Simulation summary

At the LDA level, ordered Mg0.5Zn0.5S in Cm shows an electron band mass of 0.21 mₑ.